When Ni3Ag3Sn2 [Pm] (+3.6% biaxial strain in the (001) plane, other dimensions held) is calculated with DFT-PBE, the average nearest-neighbor distance is 2.665 Å, the minimum distance from Ni to its nearest neighbors is 2.593 Å and the distance from nickel to the furthest atom in its first coordination sphere is 3.245 Å.

When CdAl2CGe [P3m1] (on the lattice of MgAl2CGe) is calculated with DFT-PBE, the average nearest-neighbor distance is 2.265 Å and the average of the 9 shortest interatomic distances from the Cd site is 2.800 Å.

We ran DFT-PBE on a sheet of GeSb2S4 and found that its average nearest-neighbor distance is 2.661 Å, its thickness between the outermost atoms is 10.15 Å, its cell parameter a is 3.865 Å and its average S-site bond length (first coordination sphere) is 2.816 Å.

When ScCo3P2 [P6/mmm] (+1.2% shear strain between [1-100] and [0001]) is calculated with DFT-PBE, the average nearest-neighbor distance is 2.343 Å, the minimum distance from Sc to its nearest neighbors is 2.893 Å and the distance from scandium to the furthest atom in its first coordination sphere is 3.428 Å.

When Ba3HfZr2O9 [Amm2] (on the lattice of Ba3HfTi2O9) is calculated with DFT (r2SCAN), the average nearest-neighbor distance is 2.198 Å and the average of the 4 shortest interatomic distances from the Zr site is 2.036 Å.

We ran DFT-PBEsol on Ti4N4SO [Cm] (+3.38% shear strain between [001] and [010]) and found that its average nearest-neighbor distance is 1.906 Å, its minimum distance from Ti to its nearest neighbors is 1.814 Å and its distance from titanium to the furthest atom in its first coordination sphere is 1.918 Å.

We ran DFT-PBEsol on CdTe [Fm-3m] (on the lattice of MnTe) and found that its average nearest-neighbor distance is 2.801 Å and its average of the 6 shortest interatomic distances from the Cd site is 2.801 Å.

We ran DFT-PBEsol on Cd2Sn4S3Se3 [P2/m] (+3% biaxial strain in the (100) plane, other dimensions held) and found that its average nearest-neighbor distance is 2.854 Å, its minimum distance from Se to its nearest neighbors is 2.718 Å and its distance from selenium to the furthest atom in its first coordination sphere is 3.064 Å.

We ran DFT (r2SCAN) on YSc4N5 [Immm] (+4.5% shear strain between [100] and [010]) and found that its average nearest-neighbor distance is 2.256 Å, its minimum distance from N to its nearest neighbors is 2.238 Å and its distance from nitrogen to the furthest atom in its first coordination sphere is 2.374 Å.

When an isolated sheet of Nb4Te3SSe4 (+3.2% uniaxial strain along a shortest lattice vector, other dimensions held) is calculated with DFT (LDA), the average nearest-neighbor distance is 2.566 Å, the thickness between the outermost atoms is 3.511 Å, the minimum distance from Se to its nearest neighbors is 2.551 Å and the distance from selenium to the furthest atom in its first coordination sphere is 2.600 Å.

When MnNi3Al2 [P4/mmm] (-2.25% uniaxial strain along [100], other dimensions held) is calculated with DFT-PBEsol, the average nearest-neighbor distance is 2.458 Å, the minimum distance from Al to its nearest neighbors is 2.452 Å and the distance from aluminum to the furthest atom in its first coordination sphere is 2.469 Å.

We ran DFT-PBEsol on SrCd2As2 [P-3m1] (on the lattice of SrCd2P2) and found that its average nearest-neighbor distance is 2.728 Å and its average of the 7 shortest interatomic distances from the As site is 2.838 Å.